r2SCAN+D3(BJ) predicts that a substitutional Ge impurity at the N site (Ge_N) (site 3 of 5) in Y₂Sc₃In₃N₈ in C2/m (1 in 16) has an energy of substitution of 6.0 eV.

r2SCAN+D4+SOC gives a (100)-oriented surface of BaAlSiF in P4/nmm (4.2 Å film) a surface energy per unit area of 0.8 J m-2.

MACE-MPA-0 (machine-learned potential) gives Sn₂SbAsSTe₄ in C2/m (remark: doubtful: it includes the strain energy of another functional's geometry) a formation energy from the elements of -0.2 eV/atom.

r²SCAN gives Rh substituting for Co in TlCoB2O6 in R-3 (1 in 4) a lattice parameter a of 4.720 Å, a unit cell dimension c of 15.14 Å, an average distance from the impurity site to the 6 nearest atoms of 2.012 Å and a relative change in mean atomic volume of 1.962 %.

HSE predicts that a neutral Te vacancy (next to 3 Hg and 1 Zn) in HgZnSeTe in Pm (24-atom cell, from the pure elements) (remark: doubtful: it includes the strain energy of another functional's geometry) has a formation energy E_f of 1.5 eV.

r²SCAN gives a (100)-oriented surface of RbK₂H₂F in I4/mmm (7.9 Å film) a surface energy per unit area of 0.3 J m-2.

HSE12 predicts that Ga₄Te₂SeS in Pm (remark: doubtful: it includes the strain energy of another functional's geometry) has an energy of mixing ΔE_mix (reference states: Ga₂TeS and Ga₂TeSe, both in space group P2/m) of 3.107 meV/atom.

HSE predicts that a slab model of the (100) surface of Zr₂AlSi₂ (about 8 Å thick (on the ordered crystal's own axes), with Sn for the outermost Al) has a WF of 4.3 eV.

HSE predicts that a neutral vacant B site (Va_B) in Na₃BS₃ in C2/c (28-atom cell, from the pure elements) (remark: doubtful: it includes the strain energy of another functional's geometry) has a formation energy E_f of 3.1 eV.

PET-OMAD-S (machine-learned potential) predicts that Al₄HfZr₂C₆ in R3̄m (remark: without LO-TO splitting) has a highest Γ-point phonon frequency of 774 cm⁻¹.

optB86b-vdW+SOC gives a (111)-oriented surface of Fe in Fm3̄m (5.9 Å film) a DOS near E_F (about ±0.2 eV) of 2.158 states/eV per atom and a largest orbital moment magnitude on any atom of 0.035 Bohr magnetons.

r²SCAN gives Zr₃Hf₃Ge₂P in P6̄2m a mean atomic volume of 19 Å³/atom.

r²SCAN gives a neutral Pt vacancy (site 2 of 5) in Y2Pt8P in Cm (33-atom cell, from the pure elements) a formation energy E_f of 1.9 eV.

r²SCAN predicts that a substitutional Pt impurity at the Ru site (Pt_Ru) in Mg₃Ru₂Ga₃ in P6̄2m (1 in 6) has an energy of substitution of -0.9 eV.

HSE gives a substitutional Te impurity at the S site (Te_S) in a sheet of TiS₂ (1 in 24) a calculated maximum gap around the Fermi energy of 0.658 eV and a calculated occupied-unoccupied gap of 0.658 eV.

r²SCAN predicts that a neutral vacant Co site (Va_Co) (next to 4 Co, 1 Ir and 7 Ni) in IrCo₆Ni₅ in Cmmm (36-atom cell) has an average outward relaxation of the first-neighbor shell around the defect of -0.016 Å and a largest atomic shift in the host crystal of 0.115 Å.

PBEsol+DMFT predicts that NiCu₃Al in R3m has a largest persistent d-electron local moment in the paramagnet of 0.212 Bohr magnetons, a largest equal-time local magnetic moment of any d shell of 0.999 Bohr magnetons and a quasiparticle mass enhancement of 1.583.

GGA-PBEsol predicts that Pd2Au5Zn in Pbam has a B_0 of 175 GPa.

SevenNet-0 (machine-learned potential) predicts that Sr₄Ti₄O₁₁ in Pmm2 has a formation energy from the elements of -3.1 eV/atom.

r²SCAN predicts that neutral Cu at an interstitial site (Cuᵢ) in VSn₃S₆Se₂ in Cm (24-atom cell, from the pure elements) has a formation energy E_f of -1.2 eV.

HSE predicts that a (001)-oriented surface of HfNb₂Mo₈ in C2/m (6.9 Å film) has a WF of 3.6 eV.

EAM (force field) predicts that PtPdNi₂ in R3m has a B_0 of 175 GPa.

MACE-MPA-0 (machine-learned potential) predicts that a substitutional In impurity at the Tl site (In_Tl) in PdTl₂F₆ in Fm3̄m (1 in 8) has an energy of substitution of 0.2 eV.

optPBE-vdW gives a substitutional Re impurity at the Mn site (Re_Mn) in MnAgIn₂Te₄ in I4̄2m (1 in 4) (remark: doubtful: it includes the strain energy of another functional's geometry) an energy of substitution of 2.7 eV.